Sc2AsPO8 (space group I-4m2), +2% uniaxial strain along [100] by GGA-PBE → direction-averaged hole mass m_h (harmonic mean) 3.120 mₑ, strain energy per atom 2.431 meV atom⁻¹, σ (uniaxial, tension positive) 3.461 GPa
CaHfO2S (space group P4/mmm) by r²SCAN (remark: doubtful) → direction-averaged hole mass m_h (harmonic mean) 1.651 mₑ
PbBrI, sheet by GGA-PBE → direction-averaged hole mass m_h (harmonic mean) 1.433 mₑ
AuAlCl4 (space group C2/m), at 2 GPa by GLLB-SC → direction-averaged hole mass m_h (harmonic mean) 2.436 mₑ